Computed values

Compound; System; Method; Remark; Result
one Ru atom on a substrate-free GaS single layer with an isolated S vacancy in the uppermost S plane; in its most strongly bound position; r2SCAN+rVV10; -; "vertical displacement from the sheet midplane, upward positive 0.08 Å; Q_B(Ru) -0.73 e; Ru magnetic moment (Hirshfeld) 0.00 μB; total magnetic moment 0 μB; shortest Ru–Ga distance d_min 2.37 Å; shortest Ru–S distance d_min 2.51 Å"
lone palladium atom on a free-standing one-layer h-BN membrane with a 21.8° pentagon/heptagon tilt grain boundary of the B-B bonded type; relaxed adsorption configuration, approached from below; r2SCAN+rVV10; this method missed its lab check; vertical displacement from the sheet midplane, upward positive -1.82 Å
In adatom on free-standing 1H-MoSe2 monolayer with a MoSe_3 vacancy cut from the upper face, one Mo removed with three of its Se neighbours; relaxed adsorption geometry, approach from above; r2SCAN+rVV10; this method missed its lab check; vertical displacement from the sheet midplane, upward positive 2.65 Å
Li adatom on free-standing 1H-MoS2 monolayer with a MoS_3 vacancy cut from the upper face, one Mo removed with three of its S neighbours; relaxed adsorption configuration, approached from below; r2SCAN+rVV10; this method missed its lab check; vertical displacement from the sheet midplane, upward positive -2.22 Å
lone palladium adatom on suspended monolayer 1H-MoS2 with one oxygen dopant replacing an S atom of the upper face; relaxed adsorption geometry, approach from above; r2SCAN+rVV10; this method missed its lab check; vertical displacement from the sheet midplane, upward positive 2.85 Å
single Sn atom on freestanding 1H-WSe2 monolayer with two adjacent Se vacancies in the top Se layer; relaxed adsorption geometry, approach from above; r2SCAN+rVV10; this method missed its lab check; vertical displacement from the sheet midplane, upward positive 2.30 Å
one Fe atom on free-standing monolayer 1H-WS2 with O in place of one S of the upper face; where it lands from below; r2SCAN+rVV10; this method missed its lab check; vertical displacement from the sheet midplane, upward positive -2.54 Å
one Ar atom on free-standing monolayer h-BN with a ten-atom hole (two fused rings) whose 8 rim atoms each carry one H; at the permeation transition state, relaxed defect with two inequivalent sides, one labeled upper; r2SCAN+rVV10; -; "height above the sheet's mid-plane 0.12 Å; lateral distance d_lat to the centre of the defect 0.19 Å; Bader effective charge of Ar -0.01 e; minimum Ar(guest)–H(sheet) distance 2.49 Å; minimum Ar(guest)–N(sheet) distance 3.23 Å; pore expansion (mean in-plane displacement of the nearest atoms away from the guest) 0.08 Å"
Y single atom + V_Se(top) in free-standing 1T-HfSe2 monolayer; activated state for permeation through the membrane; r2SCAN+rVV10; -; "vertical displacement from the sheet midplane, upward positive -0.36 Å; Q_B(Y) 1.66 e; shortest Y–Se distance d_min 2.65 Å; shortest Y–Hf distance d_min 3.04 Å; energy penalty for distorting the sheet 4.59 eV"
one Ag atom on free-standing monolayer 1T-PtS2 with one S vacancy in the upper face; where it lands from below; r2SCAN+rVV10; this method missed its lab check; vertical displacement from the sheet midplane, upward positive -2.57 Å
single Cr atom on freestanding 1H-MoS2 monolayer with two adjacent S vacancies in the top S layer; activated state for permeation through the membrane; r2SCAN+rVV10; -; "vertical displacement from the sheet midplane, upward positive 0.45 Å; Q_B(Cr) 0.67 e; Cr magnetic moment (Hirshfeld) 1.79 μB; total magnetic moment 2 μB; shortest Cr–Mo distance d_min 2.22 Å; shortest Cr–S distance d_min 2.31 Å"
lone tin atom on a free-standing one-layer h-BN membrane with a 21.8° pentagon/heptagon tilt grain boundary of the N-N bonded type; relaxed adsorption configuration, approached from below; r2SCAN+rVV10; this method missed its lab check; vertical displacement from the sheet midplane, upward positive -2.11 Å
lone antimony atom on a free-standing one-layer h-BN membrane with a 21.8° pentagon/heptagon tilt grain boundary of the N-N bonded type; relaxed adsorption geometry, approach from above; r2SCAN+rVV10; this method missed its lab check; vertical displacement from the sheet midplane, upward positive 2.17 Å
Ti single atom + V_S(top) in free-standing 1T-HfS2 monolayer; activated state for permeation through the membrane; r2SCAN+rVV10; -; "vertical displacement from the sheet midplane, upward positive -0.41 Å; Q_B(Ti) 1.38 e; Ti magnetic moment (Hirshfeld) 0.72 μB; total magnetic moment 2 μB; shortest Ti–S distance d_min 2.31 Å; shortest Ti–Hf distance d_min 2.87 Å"
lone niobium atom on a free-standing one-layer h-BN membrane with a 21.8° pentagon/heptagon tilt grain boundary of the B-B bonded type; relaxed adsorption geometry, approach from above; r2SCAN+rVV10; this method missed its lab check; vertical displacement from the sheet midplane, upward positive 2.09 Å
lone tin adatom on suspended monolayer 1H-MoTe2 with one oxygen dopant replacing an Te atom of the upper face; activated state for permeation through the membrane; r2SCAN+rVV10; -; "vertical displacement from the sheet midplane, upward positive -1.74 Å; Q_B(Sn) 0.35 e; Sn magnetic moment (Hirshfeld) 0.01 μB; total magnetic moment 0 μB; shortest Sn–Te distance d_min 2.60 Å; shortest Sn–Mo distance d_min 2.82 Å"
one Li atom on free-standing monolayer 1T-ZrS2 with one S vacancy in the upper face; at the transition state for passing through; r2SCAN+rVV10; -; "vertical displacement from the sheet midplane, upward positive -0.05 Å; Q_B(Li) 0.85 e; Li magnetic moment (Hirshfeld) 0.00 μB; total magnetic moment 1 μB; shortest Li–S distance d_min 2.31 Å; shortest Li–Zr distance d_min 2.65 Å"
one In atom on free-standing monolayer 1H-WSe2 with two neighbouring Se vacancies in the upper face; at the transition state for passing through; r2SCAN+rVV10; -; "vertical displacement from the sheet midplane, upward positive -2.38 Å; Q_B(In) 0.86 e; In magnetic moment (Hirshfeld) 0.06 μB; total magnetic moment 1 μB; shortest In–Se distance d_min 2.43 Å; shortest In–W distance d_min 2.94 Å"
one Ni atom on a substrate-free InSe single layer with an isolated Se vacancy in the uppermost Se plane; relaxed adsorption configuration, approached from below; r2SCAN+rVV10; this method missed its lab check; vertical displacement from the sheet midplane, upward positive -2.40 Å
one antimony atom on an unsupported 1H-phase MoS2 monolayer with one sulfur vacancy on the upper side; relaxed adsorption geometry, approach from above; r2SCAN+rVV10; this method missed its lab check; vertical displacement from the sheet midplane, upward positive 2.07 Å
lone iridium adatom on suspended monolayer 1H-MoSe2 with one oxygen dopant replacing an Se atom of the upper face; relaxed adsorption configuration, approached from below; r2SCAN+rVV10; this method missed its lab check; vertical displacement from the sheet midplane, upward positive -2.71 Å
lone chromium adatom on suspended monolayer 1H-TaS2 with one oxygen dopant replacing an S atom of the upper face; relaxed adsorption geometry, approach from above; rev-vdW-DF2; the same calculation in r2SCAN+rVV10 missed its lab check; vertical displacement from the sheet midplane, upward positive 2.00 Å
Al single atom + V_Se(top) in free-standing 1T-HfSe2 monolayer; relaxed adsorption geometry, approach from above; r2SCAN+rVV10; this method missed its lab check; vertical displacement from the sheet midplane, upward positive 2.13 Å
Mo adatom on free-standing 1H-WSe2 monolayer with a W monovacancy; in its most strongly bound position; r2SCAN+rVV10; -; "vertical displacement from the sheet midplane, upward positive 0.00 Å; Q_B(Mo) 1.06 e; Mo magnetic moment (Hirshfeld) 0.00 μB; total magnetic moment 0 μB; shortest Mo–Se distance d_min 2.53 Å; shortest Mo–W distance d_min 3.30 Å"
one vanadium atom on an unsupported 1H-phase TaS2 monolayer with one sulfur vacancy on the upper side; relaxed adsorption geometry, approach from above; rev-vdW-DF2; the same calculation in r2SCAN+rVV10 missed its lab check; vertical displacement from the sheet midplane, upward positive 1.94 Å
single Na atom on freestanding 1H-MoS2 monolayer with two adjacent S vacancies in the top S layer; relaxed adsorption geometry, approach from above; r2SCAN+rVV10; this method missed its lab check; vertical displacement from the sheet midplane, upward positive 2.81 Å
Cu single atom + V_Se(top) in free-standing 1T-PtSe2 monolayer; activated state for permeation through the membrane; r2SCAN+rVV10; the highest hop lies on one face, not in the crossing; "vertical displacement from the sheet midplane, upward positive -2.62 Å; Q_B(Cu) 0.39 e; shortest Cu–Se distance d_min 2.29 Å; shortest Cu–Pt distance d_min 2.71 Å; energy penalty for distorting the sheet 0.13 eV"
one Ta atom on free-standing monolayer 1H-WS2 with one S vacancy in the upper face; where it lands from above; r2SCAN+rVV10; this method missed its lab check; vertical displacement from the sheet midplane, upward positive 1.96 Å
one Y atom on free-standing monolayer 1H-TaS2 with one S vacancy in the upper face; where it lands from above; rev-vdW-DF2; the same calculation in r2SCAN+rVV10 missed its lab check; vertical displacement from the sheet midplane, upward positive 2.50 Å
one rhenium atom on an unsupported 1H-phase MoS2 monolayer with one sulfur vacancy on the upper side; activated state for permeation through the membrane; r2SCAN+rVV10; -; "vertical displacement from the sheet midplane, upward positive -0.23 Å; Q_B(Re) 0.55 e; Re magnetic moment (Hirshfeld) 0.03 μB; total magnetic moment 1 μB; shortest Re–Mo distance d_min 2.28 Å; shortest Re–S distance d_min 2.30 Å"
Cu adatom on free-standing 1H-MoSe2 monolayer with a MoSe_3 vacancy cut from the upper face, one Mo removed with three of its Se neighbours; relaxed adsorption geometry, approach from above; r2SCAN+rVV10; this method missed its lab check; vertical displacement from the sheet midplane, upward positive -0.20 Å
lone cobalt adatom on suspended monolayer 1H-MoTe2 with one oxygen dopant replacing an Te atom of the upper face; activated state for permeation through the membrane; r2SCAN+rVV10; -; "vertical displacement from the sheet midplane, upward positive -2.09 Å; Q_B(Co) -0.03 e; Co magnetic moment (Hirshfeld) 1.04 μB; total magnetic moment 1 μB; shortest Co–Mo distance d_min 2.21 Å; shortest Co–Te distance d_min 2.37 Å"